First-principles data

slab model of the orthorhombic Pca21 HfO2 (100) surface (free-standing, 6 cation layers), top and bottom surfaces each with 2 adsorbed H2O per 25 Å² cell, polar direction c by one-shot HSE06 on r2SCAN+rVV10 orbitals and geometries (remark: not checked against measurements; sensitive to the arrangement of H) → ΔIP vs. bare film (bulk VBM reference, mean of both surfaces) -1.81 eV
a free-standing (101) film of 4 cation layers cut from anatase (I41/amd) TiO2, 2×1 cell, with 2 × (O replaced by NH) on each face per 39 Å² cell by one-shot HSE06 on r2SCAN+rVV10 orbitals and geometries (remark: not checked against measurements; sensitive to the arrangement of H) → ΔIP vs. bare film (bulk VBM reference, mean of both surfaces) -1.30 eV